vdW-DF3-opt1 run on NbV2C (Cmcm, #63), (010) face, 4.4 Å thick finished: density of states within about 0.2 eV of the Fermi level = 1.310 states/eV per atom
BLYP run on Hf2GaN (R-3m, #166), (11-20) face, 9.5 Å thick finished: density of states within about 0.2 eV of the Fermi level = 0.410 states/eV per atom
r2SCAN meta-GGA run on SrLaTeSe (R3m) finished: energy of formation = -2.07 eV/atom
SOGGA run on Fr2TaOCl5 (I4mm, #107), (100) face, 7.1 Å thick finished: calculated smallest direct gap = 2.915 eV